Computed values

crystal & symmetry & system & method & remark & result \\
\hline
Y2ZnMnO6 & C2/m & - & r²SCAN-L & - & largest spin moment on one atom 2.688 μB \\
cubic MgTiPtPd & F-43m & neutral platinum-site vacancy, relative to the pure elements, supercell of 32 atoms & DFT-HSE06 & doubtful: it includes the strain energy of another functional's geometry & formation energy 2.73 eV \\
Sc5Ga2Te & Fmmm & neutral Sc vacancy (12-fold site), 32-atom cell & DFT-r2SCAN & - & mean outward shift of the defect site's first shell of neighbours -0.033 Å; largest shift of a host atom 0.260 Å \\
cubic Nb3Ir & Pm-3n & cobalt dopant on a niobium site, substitution level 1/24 & r²SCAN+rVV10 & - & density of states within about 0.4 eV of the Fermi level 0.726 states/eV per atom \\